Calculated properties

## GaCrNi2O5 [P63/mmc, no. 194]
PBE+U results
ΔHf: -1.53 eV per atom

## V2HfSi2 [Pbcm, no. 57]
PBE results
ΔHf: -0.54 eV per atom

## BaPd2P2 [P4/mmm]
PBEsol results
ΔHf: -0.85 eV per atom

## Ir3RuO8 [R-3, no. 148]
MACE-MPA-0 (machine-learned potential) results
ΔHf: -0.90 eV per atom

## TeMo3O12 [Pm]
PBE results
remark: doubtful: it includes the strain energy of another functional's geometry
ΔHf: -1.41 eV per atom

## Sr2TiSnO6 [P4/mmm]
PBEsol results
ΔHf: -2.79 eV per atom

## MnHfSi [Pnma, no. 62]
PBE results
ΔHf: -0.68 eV per atom

## ReNiP [Pnma]
PET-OMat-S (machine-learned potential) results
ΔHf: -0.26 eV per atom

## TaMoS2Se2 [P-6m2]
LDA results
remark: doubtful: it includes the strain energy of another functional's geometry
ΔHf: -0.90 eV per atom

## InBSb2 [P3m1, no. 156]
PET-OMat-S (machine-learned potential) results
ΔHf: 0.43 eV per atom

## TiSnPb2O6 [Pmm2, no. 25]
r2SCAN results
ΔHf: -2.05 eV per atom

## Cu3Au-type Pt3Zn
PBE results
remark: doubtful: it includes the strain energy of another functional's geometry
ΔHf: -0.34 eV per atom

## Pd2Ni6GeSi7 [Pm]
LDA results
remark: doubtful: it includes the strain energy of another functional's geometry
ΔHf: -0.56 eV per atom

## Ti2CaO5 [Cmcm, no. 63]
r2SCAN results
ΔHf: -3.33 eV per atom

## SiGe [P63/mmc]
PBEsol results
ΔHf: 0.28 eV per atom

## ordered In0.25Ga0.75N [Amm2, no. 38]
PBE+D3 results
ΔHf: -0.37 eV per atom

## GaOsBa2O6 [Fm-3m, no. 225]
r2SCAN+D3(BJ) results
remark: not the ground state; doubtful: it includes the strain energy of another functional's geometry
ΔHf: -2.30 eV per atom

## MnLaTeO6 [Cc, no. 9]
PBE+U results
ΔHf: -2.43 eV per atom

## Ga2InScO6 [Cm, no. 8]
PBEsol results
ΔHf: -2.21 eV per atom

## Zr3NbO8 [Pmm2, no. 25]
r2SCAN+D3(BJ) results
remark: doubtful: it includes the strain energy of another functional's geometry
ΔHf: -3.45 eV per atom

## WTaCN [Cm, no. 8]
PET-MAD-S 1.6 (machine-learned potential) results
ΔHf: -0.65 eV per atom

## Nb2O5 [P2/m]
SevenNet-0+D3(BJ) (machine-learned potential) results
ΔHf: -2.52 eV per atom
measured: formation enthalpy -454 kcal/mol (high-temperature form, 298 K)

## InAgAsCl [I212121, no. 24]
SevenNet-0+D3(BJ) (machine-learned potential) results
remark: doubtful: it relaxed to a cell whose proportions differ from the given one's by over 8%
ΔHf: -0.26 eV per atom

## NiRu4Hf9 [P63/mmc, no. 194]
PBE results
ΔHf: -0.41 eV per atom

## ordered Cd0.2Zn0.8Se [I-4m2, no. 119]
PBE results
ΔHf: -0.65 eV per atom

## Ti3PtGe4 [Pm]
MS2 results
remark: doubtful: it includes the strain energy of another functional's geometry
ΔHf: -0.52 eV per atom

## MgGeN2 (magnesium germanium nitride) [P3m1, no. 156]
PBE+D3(BJ) results
remark: doubtful: it includes the strain energy of another functional's geometry
ΔHf: -0.49 eV per atom

## NaAuB2Te4 [I422]
PBE+D3(BJ) results
remark: doubtful: it includes the strain energy of another functional's geometry
ΔHf: 0.15 eV per atom

## RhPtCoRu [P4mm, no. 99]
PBEsol results
ΔHf: 0.02 eV per atom

## TiScO3 [R3m, no. 160]
MACE-MPA-0 (machine-learned potential) results
ΔHf: -3.01 eV per atom

## ordered In0.5Ga0.5As [P3m1, no. 156]
MACE-MPA-0 (machine-learned potential) results
ΔHf: -0.27 eV per atom

## ordered Ga0.625Sc0.375N [P3m1, no. 156]
PET-OMat-S (machine-learned potential) results
ΔHf: -0.90 eV per atom